Calculated properties

formula  symmetry  system  theory  remark  ionisation energy [eV]
HgZn2Te3 (mercury zinc telluride)  Imm2  (010) surface plane, 13.2 Å slab  LDA  -  5.02
ZrBrCl  -  neutral Cl_Br center in a sheet, 36-atom supercell  PBEsol  doubtful  4.01
Al2PAs  Pca21  (100) surface, 13.6 Å film  HSE06  -  5.91
KGeF3  -  (100) slab, slab thickness of about 14 Å, indexed in the ordered cell, K atoms nearest the surface replaced with Na  PBEsol  -  5.98
RbO4I  I4_1/a  (001) surface plane, 9.7 Å slab  PBEsol  -  7.60
LuBiO3 (lutetium bismuth oxide)  Pnma  (100) surface plane, 12.2 Å slab  HSE06  -  6.11
Tl2Te3 (thallium telluride)  C2/c  (010) surface plane, 12.9 Å slab  PBEsol  -  4.64
Na2TlAs (sodium thallium arsenide)  P2_1/m  (010) surface plane, 9.1 Å slab  PBEsol  -  3.24
LaTaO4 (lanthanum tantalum oxide)  I4_1/a  (101) surface plane, 9.7 Å slab  vdW-DF-C09  -  5.20
HgZn4Te5 (mercury zinc telluride)  Imm2  (010) surface plane, 10.9 Å slab  LDA  -  5.10
W4SnS10 (tungsten tin sulfide)  Cm  isolated sheet, layer number N = 1  HISS  -  5.94
Rb2HOCl  P21/m  (010) surface, 8.8 Å film  HSE06  -  5.87
InGa4As2Sb3  R3m  (11-20) surface plane, 8.5 Å slab  LDA  -  4.83
CaZnAsH  R-3m  (11-20) surface plane, 6.1 Å slab  HSE06  -  4.61
In2Al2NP3  P3m1  (11-20) surface plane, 7.7 Å slab  HSE06  -  5.85
Cd2HgTe3  Imm2  (010) surface, 13.8 Å film  PBEsol  -  5.04
BeP2  C2/c  (001) surface, 7.5 Å film  WC  -  4.38
InP  -  (110) film, about 10 Å thick  LDA  -  5.35
NaTl2AlF6 (sodium thallium aluminum fluoride)  Fm-3m  (110) surface plane, 8.8 Å slab  r²SCAN  -  7.03
GaAl3BAs5  R3m  (11-20) surface plane, 5.8 Å slab  r²SCAN  -  4.90
Ga2SeS  R3m  sheet, 1 layer  PBEsol+D3(BJ)+SOC  doubtful  5.88
Lu2Zr2O7  C2/m  (010) surface, 9.2 Å film  EV93  -  5.52
double perovskite Y2CoMnO6  -  (010) surface plane, 11.1 Å slab  r²SCAN  -  5.03
HgGaTeI  -  Zn substituting for Ga in a sheet, 1 in 9  HISS  doubtful  5.97